Calculated properties

LDA predicts that the (110) face of HfIrCoIn [F4̄3m] (9.0 Å thick) has a density of states within about 0.2 eV of the Fermi level of 0.636 states/eV per atom and a largest spin moment on one atom of 0.000 μB.

HISS gives the (100) face of Sc₄SbTe₃ [I4/mmm] (14.5 Å thick) a density of states within about 0.2 eV of the Fermi level of 0.475 states/eV per atom.

HSE06 gives the (110) face of MgZr₂Ti [P4/mmm] (6.4 Å thick) a density of states within about 0.2 eV of the Fermi level of 1.157 states/eV per atom.

HSE06 predicts that the (100) face of HfTa₄Si₃ [I4/mcm] (10.0 Å thick) has a density of states within about 0.2 eV of the Fermi level of 0.542 states/eV per atom.

r²SCAN gives Hf₂Ta₂C₃ [C2/m] a density of states within about 0.2 eV of the Fermi level of 0.276 states/eV per atom.

HSE06 gives the (101) face of Sc₅Pt₄Sn [P4/mmm] (12.8 Å thick) (remark: doubtful) a density of states within about 0.2 eV of the Fermi level of 0.471 states/eV per atom.

HSE06 predicts that In₂GaTe₂Se [Imm2] has a density of states within about 0.2 eV of the Fermi level of 0.358 states/eV per atom.

PBEsol gives the (112̄0) face of Ge₆SiC [R3m] (9.5 Å thick) a density of states within about 0.2 eV of the Fermi level of 0.231 states/eV per atom.

vdW-DF3-opt2 predicts that Au₃Cu [R3̄m] has a density of states within about 0.2 eV of the Fermi level of 0.290 states/eV per atom and a mean Fermi velocity of 11.91 10⁵ m/s.

r²SCAN gives the (100) face of NbMo₄ [I4/m] (7.1 Å thick) a density of states within about 0.2 eV of the Fermi level of 0.989 states/eV per atom.

WC predicts that the (110) face of Mg₃PtAu₂ [P4/mmm] (6.7 Å thick) has a density of states within about 0.2 eV of the Fermi level of 0.309 states/eV per atom.

r²SCAN predicts that the (101) face of Nb₂Si [I4/mcm] (7.8 Å thick) has a density of states within about 0.2 eV of the Fermi level of 0.802 states/eV per atom.

HSE06 gives Y₂PdGa [P4/mmm] a density of states within about 0.2 eV of the Fermi level of 0.476 states/eV per atom and a mean Fermi velocity of 5.140 10⁵ m/s.

r²SCAN predicts that the (101̄1) face of V₃Mn₂Al₂ [R3̄m] (10.6 Å thick) (remark: doubtful) has a density of states within about 0.2 eV of the Fermi level of 0.614 states/eV per atom, a spin polarisation near the Fermi level of 7.94 % and a largest spin moment on one atom of 3.991 μB.

MS1 gives the (100) face of Y₂Sc₂CSb₂ [I4/mmm] (11.1 Å thick) a density of states within about 0.2 eV of the Fermi level of 0.826 states/eV per atom.

PBEsol gives the (100) face of SrIrNiSb₂ [P4/nmm] (6.8 Å thick) a density of states within about 0.2 eV of the Fermi level of 0.770 states/eV per atom.

BLYP gives Ir₂Co [C2/m] a density of states within about 0.2 eV of the Fermi level of 1.210 states/eV per atom, a spin polarisation near the Fermi level of -1.52 % and a largest spin moment on one atom of 1.484 μB.

PBEsol predicts that the (010) face of Sc₆IrCo₅ [Cmmm] (6.6 Å thick) has a density of states within about 0.2 eV of the Fermi level of 1.063 states/eV per atom and a largest spin moment on one atom of 0.001 μB.

LDA predicts that the (100) face of Ag₄Al₃ [Immm] (7.6 Å thick) has a density of states within about 0.2 eV of the Fermi level of 0.306 states/eV per atom.

HSE06 predicts that the (110) face of SrCaAuAg [F4̄3m] (10.5 Å thick) (remark: doubtful) has a density of states within about 0.2 eV of the Fermi level of 0.663 states/eV per atom.

r²SCAN gives the (101̄1) face of YMn₆Ge₆ [P6/mmm] (11.6 Å thick) a density of states within about 0.2 eV of the Fermi level of 0.561 states/eV per atom, a spin polarisation near the Fermi level of -7.95 % and a largest spin moment on one atom of 3.969 μB.

SG4 predicts that TiNb₂Mo [Fm3̄m] has a density of states within about 0.2 eV of the Fermi level of 1.513 states/eV per atom and a mean Fermi velocity of 4.401 10⁵ m/s.

r²SCAN gives the (110) surface of TiRhCu [I4mm] (8.9 Å film) a density of states within about 0.2 eV of the Fermi level of 0.790 states/eV per atom.

r²SCAN+SOC predicts that the (101) face of La₅Ga₄Al [P4/mmm] (10.9 Å thick) has a density of states within about 0.2 eV of the Fermi level of 0.748 states/eV per atom.